FeMnNaO4 (space group Imma) by PET-OMat-S (machine-learned potential) (remark: not the ground state) → lowest zone-center optical phonon frequency (negative if imaginary) 148.3 1/cm
AsISn2 (space group R-3m) by PET-OMat-S (machine-learned potential) → average volume per atom 31.6 Å^3/atom
LiGeH3O3 (space group Pna21) by PBE+D3(BJ) → average volume per atom 10.0 Å^3/atom
Au3CuNi2Sn2 (space group Amm2) by PET-OMat-S (machine-learned potential) → bulk elastic modulus 95 GPa
Cd2MgSe4Zn (space group Amm2), under uniaxial strain of -1.2% in the [100] direction by DFT (PBEsol) → average volume per atom 26.0 Å^3/atom
O6ScTi2Y (space group P21/c) by DFT (PBEsol) → ρ 4.698 g/cm3, mean NN distance 2.013 Å, unit-cell edge length a 5.283 Å, b 5.549 Å, c 9.415 Å, β (conventional cell) 123.5 °
OSe2Y2, sheet by HSE06 hybrid DFT → calculated min. direct gap 0.940 eV
FPTe (space group P-6m2) by rev-vdW-DF2 → average volume per atom 18.9 Å^3/atom
CdZnSeTe (space group Pmm2), +1% biaxial strain in the (001) plane by PET-MAD-S 1.6 (machine-learned potential) → lowest zone-center optical phonon frequency (negative if imaginary) 48.24 1/cm
Pb2S6TiZr (space group Amm2) by PET-OMat-S (machine-learned potential) → lowest zone-center optical phonon frequency (negative if imaginary) -32.20 1/cm
cubic BaO3Zr (space group Pm-3m) by HSE06 hybrid DFT → calculated min. direct gap 5.017 eV; vs lab value: smallest direct gap 5.3 eV (cubic perovskite, Gamma-Gamma)
Al2Mg (space group Fd-3m), under biaxial strain of +1.5% in the (001) plane, other dimensions fixed by DFT-LDA → density of states within about 0.2 eV of the Fermi energy 0.358 states/eV per atom
ordered Sc0.5Ga0.5N (space group P4/mmm) by DFT-LDA → isotropic shear modulus μ (Hill approximation) 147.3 GPa, E_Hill 361.8 GPa, elastic stiffness coefficient c11 450.9 GPa, elastic stiffness coefficient c12 77.77 GPa, elastic stiffness coefficient c13 143.4 GPa, elastic stiffness coefficient c33 364.3 GPa
GePt (space group Pm-3m) by DFT (PBE) → calculated energy gap 0.00 eV; vs lab value: GePt (B31, Pnma): band gap 0 eV (a metal, no gap)
NbCl2Br2 (space group Cm) by r2SCAN meta-GGA (remark: doubtful) → hole effective mass m_h* harmonically averaged over directions 8.065 m0
Fe (space group Im-3m), Fmmm input geometry by WC (remark: doubtful: it includes the strain energy of another functional's geometry) → total energy with respect to the body-centered cubic phase -4.10 meV atom⁻¹